{"formula": "orthorhombic MnCo₂Ni(110) surface", "sg": "No. 25", "case": "6.1 Å slab", "xc": "MEAM (force field)", "E_surf [J/m^2]": 1.6}
{"formula": "ZrTiGe2Si2", "sg": "F222", "case": "(110) surface, 4.4 Å film", "xc": "PBE", "E_surf [J/m^2]": 1.6}
{"formula": "AcH2", "sg": "Fm-3m", "case": "(111) surface, 13.5 Å film", "xc": "MACE-MPA-0 (machine-learned potential)", "E_surf [J/m^2]": 0.5}
{"formula": "alpha-PbO2-type stannic oxide(001) surface", "case": "7.9 Å slab", "xc": "LDA", "E_surf [J/m^2]": 1.8}
{"formula": "rhombohedral Cd₂STe(11-20) surface", "sg": "No. 160", "case": "8.9 Å slab", "xc": "PBE", "E_surf [J/m^2]": 0.2}
{"formula": "cubic manganese disulphide (MnS₂)", "sg": "No. 227", "case": "(001) surface plane, 7.0 Å slab", "xc": "PBEsol", "E_surf [J/m^2]": 0.6}
{"formula": "AlB2-type CrB2", "sg": "P6/mmm", "case": "(11-20) surface, 5.9 Å film", "xc": "PBEsol", "E_surf [J/m^2]": 2.8}
{"formula": "CaGeSi", "sg": "R3m", "case": "(11-20) surface, 7.8 Å film", "xc": "MACE-MPA-0 (machine-learned potential)", "E_surf [J/m^2]": 0.9}